{"formula": "AlN (aluminum nitride)", "case": "N self-interstitial complexed with Sc replacing Al, charge 0, spin 1/2, about Cs symmetry, nucleus: Al with 4 N at 1.87 to 1.90 Å, 4.49 Å from the atom with the most spin, mean of 2 alike", "xc": "PBEsol on HSE06 geometries", "²⁷Al quadrupolar coupling constant [MHz]": 2.02, "∫(ρ↑ − ρ↓) dV over the atom's Voronoi cell [electrons]": 0.007}
{"formula": "alpha-Al2O3", "sg": "R-3c", "case": "vanadium (V, which isn't a vacancy) on Al's site, charge 0, spin 1, about C3 symmetry, nucleus: Al with 6 O at 1.85 to 1.97 Å, 3.52 Å from the atom with the most spin, mean of 6 alike", "xc": "r2SCAN on HSE06 geometries", "²⁷Al quadrupolar coupling constant [MHz]": 2.14, "∫(ρ↑ − ρ↓) dV over the atom's Voronoi cell [electrons]": 0.002}